Calculated properties

Crystal & Symmetry & Case & Method & Remark & Result \\
\hline
cubic rocksalt (B1) GaN with lithium and niobium substituting 16.7% and 16.7% of the cations, respectively & - & zero stress, one Ga32Li8Nb8N48 special quasirandom structure (SQS) & r2SCAN+rVV10 & this method missed its lab check & energy difference from the wurtzite phase, E − E_wurtzite 287.0 meV per formula unit \\
interstitial O near the interface of SiO2 on Si3N4 & - & 0.5 Å into the amorphous SiO2 from interface 2, bonded to 2 Si at charge +2, bonded to 2 Si at charge -2 & HSE06 hybrid DFT & one site in one model; includes a wider rearrangement of the stack; this method missed its lab check; includes rebonding & optical (vertical) transition level ε_opt(+1→0) with respect to the valence band maximum of amorphous Si3N4 2.46 eV; E_rel (q: +1 → 0, after the vertical transition) 1.26 eV; ΔQ = (Σ mi ΔR_i²)^½ between charge states +1 and 0 13.3 amu^½ Å \\
monoclinic HfO2 & No. 14 & interstitial Cu atom adjacent to Hf-site Sc (Cu_i–Sc_Hf), charge +1, spin 1/2, about C1 symmetry, nucleus: Cu with 4 O at 1.90 to 1.93 Å, 1 Sc at 2.51 Å and 1 Hf at 2.59 Å, part of the defect and with the most spin & HSE06 hybrid DFT & transition-metal guests' couplings missed their lab check; the orbital term is left out, and may be large & axial hyperfine parameter b of copper-63 (A∥ = a_iso + 2b) -261 MHz \\
gaseous GeFI2 & - & name: fluorodiiodogermyl radical & binary-encounter-Bethe (BEB) theory on Hartree-Fock orbitals with an ωB97M-V threshold & this method missed its lab check & maximum total electron-impact ionization cross section 13.6 Å² \\
Si(NH2)3-OSiH3 + H2F3⁻ reaction in water (Si–O cleavage, silicon oxynitride cluster model) & - & 1 M etchant, 3 more waters treated explicitly, associative channel & PBE0-D3(BJ)/SMD//B3LYP-D4 & this method missed its lab check & ΔG(INT3, adduct) vs. separated reactants at 25 °C -43.1 kJ mol⁻¹; G_TS4 − ΣG(isolated reactants) at 25 °C (cleavage of the Si–O bond and transfer of H) 3.0 kJ mol⁻¹; free energy of the product complex with respect to the isolated reactants at 25 °C -42.9 kJ mol⁻¹ \\
amorphous Ga-Zn oxide (Ga:Zn = 5:1) & - & O atom (neighbours Ga at 1.83 Å (which has 4 O), Ga at 1.84 Å (4 O)), defect-free, quenched sample 3, 1 eV broadening, energy scale calibrated to ZnO's measured peak & r2SCAN with half a core hole & such values missed their lab check; a learned potential made the glass & rising-edge energy at 0.25 Mb in the O K-edge absorption spectrum 532.43 eV; E_centroid (O K-edge XAS, 528–548 eV) 538.45 eV; 1st peak energy in O K-XANES (of 3 peaks) 534.6 eV; O K-edge absorption peak energy (2nd of 3 peaks) 538.3 eV; O K-edge absorption peak energy (3rd of 3 peaks) 542.1 eV \\
sapphire (Al2O3) & - & O-site Cl adjacent to Al-site Ca (ClO–CaAl), charge +1, spin 1/2, about C1 symmetry, nucleus: O with 4 Al at 1.87 to 2.22 Å and 1 O at 2.09 Å, with the most spin & r2SCAN on HSE06 geometries & in a test radical the isotropic part was over 25% off the all-electron value & a_iso(¹⁷O) -85.9 MHz; anisotropic ¹⁷O hyperfine coupling constant b (A∥ = a + 2b) -79.4 MHz \\
zinc blende Si0.5Ge0.5 & No. 216 & Si-site Au (AuSi), an ordered alloy, charge 0, spin 1/2, about Cs symmetry, nucleus: Ge with 3 Si at 2.35 to 2.39 Å and 1 Au at 2.43 Å, 4.06 Å from the atom with the most spin & HSE06 hybrid DFT & not the lowest state that a search found; the ground state is unsure; sensitive to the k-mesh; rough, as it's sensitive to the k-mesh; the isotropic part lacks core polarization & ⁷³Ge A-tensor principal component with the smallest absolute value -5.17 MHz; ⁷³Ge hyperfine principal value A2 (ordered by magnitude) -6.56 MHz; germanium-73 hyperfine interaction along the principal axis of strongest coupling -15.0 MHz \\
the reaction Ni(Me-amd)2(g) + 1/3 Si3H8(g) → NiSi(s) + 2 CH3NC(CH3)NCH2(g) + 7/3 H2(g) & - & Me-amd: N,N'-dimethylacetamidinate & ωB97M-V with measured sublimation enthalpies and rev-vdW-DF2's formation energy of the solid & this method missed its lab check & change in enthalpy on reaction, ΔH, at 298 K 0.09 eV \\
surface reaction HCOOH_ads → CHOH_ads + O_ads on Mo(110) with 2.7 × 10¹⁴ cm⁻² of preadsorbed N(CH3)2 & - & 1.12 nm² surface supercell & harmonic transition-state theory on optB88-vdW//rev-vdW-DF2 & the same calculation in rev-vdW-DF2 missed its lab check on clean surfaces' barriers; the barrier may be too high, as the path starts above the reactants' lowest state & base-10 logarithm of the forward reaction rate constant in s⁻¹ at 200 °C 10.3; base-10 logarithm of the forward reaction rate constant in s⁻¹ at 300 °C 10.9; base-10 logarithm of the forward reaction rate constant in s⁻¹ at 400 °C 11.3; log10 of the backward rate constant in site⁻¹ s⁻¹ at 300 °C and unit coverages -1.3 \\
amorphous Ni50Ta50 with one Ni atom replaced by Sb & - & sample mean, one value per site & PBEsol on r2SCAN geometries & not checked against measurements; a learned potential made the glass; only 2 sites gave a value & substitution energy with bulk Sb and bulk Ni as reference states 0.95 eV \\
Ga2O3 with an amorphous structure & - & Ga atom (bonded to 5 O; to 6 O without the defect; 3.26 Å from the defect) at interstitial H (charge -1; as a hydroxyl; nearest metals Ga at 2.5 Å, Ga at 2.5 Å, Ga at 2.7 Å, Ga at 2.9 Å and Ga at 3.1 Å) & r2SCAN meta-GGA & such values missed their lab check; a learned potential made the glass; metals trap two of the electrons & ⁷¹Ga C_Q -6.6 MHz; asymmetry parameter η of the electric field gradient tensor 0.70 \\
bare Si(001)-2×1 & - & reaction GeH3C4H9(g) → GeH2C4H9* + H* (dissociative adsorption) at neighbouring atoms of two dimers in one row (bare Si and bare Si), 2.36 nm² surface cell & HSE06-D3(BJ)//r2SCAN+rVV10 & its k-points omit Γ, so the gap may be too wide & calculated thin-slab Eg including surface states prior to reaction 0.94 eV; highest occupied orbital energy E_HOMO of the unreacted slab (vacuum level at zero) -5.50 eV; lowest unoccupied energy level of the starting slab with respect to vacuum -4.56 eV; calculated HOMO–LUMO gap of the thin slab at the TS (including surface states) 0.93 eV \\
Si3H8(ads) → SiH3SiH2SiH2(ads) + H(ads) on Ti5Si3(0001) with mixed Si/Ti termination & - & - & RPBE//rev-vdW-DF2 & not checked against measurements; the program warned about an electronic state; an adsorbate has partly split & reaction energy for separately adsorbed reactants and products -1.51 eV \\
amorphous mixed oxide of indium, gallium and zinc in the atomic proportions 1:3:6 & - & Zn atom (bonded to 5 O; 3.44 Å from the defect) at interstitial H (charge -1; as H on metal; nearest metals Zn at 1.6 Å, In at 2.2 Å, Zn at 2.6 Å, Ga at 2.7 Å and Ga at 3.1 Å) & r2SCAN meta-GGA & such values missed their lab check; a learned potential made the glass; usually not the lowest form at this charge; includes a lasting rearrangement of the glass & electric quadrupole interaction constant C_Q(⁶⁷Zn) 12.4 MHz; asymmetry parameter η of the electric field gradient tensor 0.24 \\
bare (110)-oriented tantalum surface & - & Cl atom (bonded to Si, and to 3 Ta of the surface) of intact adsorbed SiMe3Cl, θ = 0.81 nm⁻² & PBEsol ΔSCF on r2SCAN+rVV10 geometries & its lab check passed, but had no case like this; at best metastable, as a reacted form is lower & BE(Cl 2p3/2) relative to the Fermi edge with single-line experimental calibration 200.88 eV \\
diffusion of Ti along the fcc Al Σ5 (310)[001] symmetric tilt GB & - & - & r2SCAN meta-GGA & this method missed its lab check & [001] diffusion activation energy, migration plus any defect formation 1.53 eV; [1-30] diffusion activation energy, migration plus any defect formation 1.87 eV \\
reaction Rh(acac)(CO)2* → Rh(CO)2* + acac* on Rh(211) precovered with 1.7 acac per nm² & - & 1.78 nm² cell, acac: acetylacetonate & RPBE//rev-vdW-DF2 & it binds differently on the clean surface & transition-state destabilization relative to the clean surface, both energies referenced to the gas (positive = less stable) 2.18 eV \\
amorphous mixed oxide of indium, gallium and zinc in the atomic proportions 1:1:2 & - & In atom (bonded to 6 O at 2.11 to 2.39 Å), quenched sample no. 7, free of defects & HSE06 on r2SCAN geometries & such values missed their lab check, which had only other elements; a learned potential made the glass & QCC C_Q for In-115 -136 MHz \\
adsorbate-free CoSi2(111) cut to expose an intact Si-Co-Si sandwich layer & - & C atom (in C4CoO4; bonded to O and Co; C-O 1.14 Å, C-Co 1.79 Å; one of 2 alike) of reacted Co2(CO)8 (split into 2 × C4CoO4 (on Co and Si)), θ = 0.91 nm⁻² & RPBE ΔSCF on r2SCAN+rVV10 geometries & not checked against measurements; other products may be lower & core-level C 1s binding-energy shift (relative to C bonded to O and Co in gaseous Co2(CO)8, a mean over 6 such atoms, after adding the adsorbate-free surface's work function) -2.40 eV \\
Mo/o-Hf0.5Zr0.5O2/Mo stack in short circuit ((001)-oriented Pca2_1 film, (110)-oriented metal) & - & 8 cation planes thick, ordered alloy, bcc Mo strained to fit the film, abrupt single-domain model, polarization counted from cubic fluorite, with Zr in place of all the outermost cations at its top interface, polarized toward the top interface, planes counted from the interface that the polarization points away from & r2SCAN+rVV10 & not checked against measurements & average atoms-in-molecules (AIM) charge per cation in cation layer 1 2.46 e; average atoms-in-molecules (AIM) charge per cation in cation layer 2 2.67 e; average atoms-in-molecules (AIM) charge per cation in cation layer 3 2.67 e; average atoms-in-molecules (AIM) charge per cation in cation layer 4 2.67 e; average atoms-in-molecules (AIM) charge per cation in cation layer 5 2.67 e; average atoms-in-molecules (AIM) charge per cation in cation layer 6 2.67 e \\
α-cristobalite SiO2(101) with 4.9 single silanols per nm² & - & etch step (*CH2)SiF(CH3)2 + HF(g) + NH3(g) → *CH3 + NH3(g) + SiF2(CH3)2(g) (HF breaking the last Si-C back bond, with NH3 as the proton's relay), 1.63 nm² cell & r2SCAN+rVV10 & a proton is already shared or passed in the adsorbed state & change in zero-point energy on co-adsorption of the two molecules before they react 0.20 eV \\
Ga on As's site near the interface of HfO2 on GaAs(110) & - & 1.1 Å into the GaAs from interface 1, the upper (110) face of GaAs against HfO2, at a site bonded to 3 Ga + 1 Hf & r2SCAN meta-GGA & one site in one model; not converged with the cell's size; the same calculation in HSE06 missed its lab check & ε(0/-1) − E_VBM, GaAs 0.69 eV; ε(-1/-2) − E_VBM, GaAs 0.80 eV \\
amorphous GaZnO_x (Ga/Zn = 1/1) & - & O atom (bonded to 1 Ga and 2 Zn at 1.81 to 1.91 Å), quenched sample no. 7, free of defects & r2SCAN meta-GGA & such values missed their lab check; a learned potential made the glass & ¹⁷O QCC (C_Q) 4.77 MHz; asymmetry parameter η of the electric field gradient tensor 0.62 \\
three-step thermal ALD process for MoSi2 with a MoOCl4 dose, a SiHCl3 dose and a H2 dose, in that order, on Mo/Si-terminated tetragonal MoSi2(110) & - & doses: 10 Pa for 2 s then 100 Pa for 10 s then 100 Pa for 10 s, with 5 s purges & a mean-field microkinetic model on rev-vdW-DF2 (worse than guessing on published processes) & this model missed its lab check; some by-products' volatility is assumed; by-products leave only because the model's crowding weakens their binding; self-limited growth; the amount may depend on the film's assumed reach & net Mo GPC at 400 °C 2.0 atoms/nm²; net Si GPC at 400 °C 4.0 atoms/nm² \\
rupture of the silicon–oxygen bond of the low-k organosilicate model compound Si(CH3)2(OH)-OSi(OH)3 by the combined action of H3PO4 and H3O⁺ in an aqueous medium & - & microsolvated by 3 additional waters, 1 M etchant with its components preassociated, direct no-adduct channel other than the lowest identified & r2SCAN-D4/SMD//B3LYP-D4 & this method missed its lab check & Gibbs energy of activation at 25 °C taken as the largest increase from the reactants or any preceding minimum 98.2 kJ mol⁻¹ \\
otherwise uncovered (10-10) surface of AlN & - & reaction SiH4(g) + NH2* → NH(SiH3)* + H2(g) (exchange with a surface group; the two bonds swap partners) at a surface Al atom, neighbouring N atom carrying H, lateral cell area 1.23 nm² & r2SCAN+rVV10 & other bonds change too & Bader charge of reacting N (TS) -1.80 e; Bader charge of reacting Si (TS) 2.86 e \\
NbB2 & No. 191 & interstitial Cl atom (Cl_i), ground-state site, Cl source gas: Cl2 & r2SCAN+rVV10 on rescaled r2SCAN geometries & not checked against measurements; the real crystal is probably full of vacancies, unlike this ideal one; the small cell strains the interstitial, raising its energy & E_sol (no ZPE) 11.13 eV; solution energy including r2SCAN zero-point energy 11.20 eV \\
interstitial H near the Si3N4/Si(111) interface & - & bonded to 1 Si (charge +1) or 1 Si (charge -1), 2.4 Å into Si from interface 2 & r2SCAN meta-GGA & one site in one model; one charge is only metastable; the same calculation in HSE06 missed its lab check & +1/0 CTL with respect to the VBM of Si 1.34 eV; +1/-1 CTL with respect to the VBM of Si 1.10 eV; 0/-1 CTL with respect to the VBM of Si 0.86 eV \\
Sn occupying a Ni site at the coincidence-site-lattice Σ9 (221)[1-10] symmetric tilt boundary in CsCl-type NiAl & - & areal solute density 1/0.74 nm⁻² & r2SCAN meta-GGA & not checked against measurements & solute binding energy at the most stable site relative to a substitutional site in bulk NiAl, negative if bound -1.95 eV \\
amorphous InGaO_x (In/Ga = 2/1) & - & In atom (bonded to 5 O at 2.01 to 2.63 Å), quenched sample no. 8, free of defects & r2SCAN meta-GGA & such values missed their lab check, which had only other elements; a learned potential made the glass & QCC C_Q for In-115 -340 MHz; asymmetry parameter η of the electric field gradient tensor 0.54 \\
interstitial H near the Al2O3/In-terminated InP(001) interface & - & 6.1 Å into the InP from interface 2, the lower cation-terminated (001) face of InP against Al2O3, bonded to 1 P at charge +1, bonded to 1 In at charge -1 & HSE06 hybrid DFT & one site in one model; its depth differs with its charge; this method missed its lab check; includes rebonding & ΔQ = (Σ mi ΔR_i²)^½ between charge states +1 and -1 10.5 amu^½ Å \\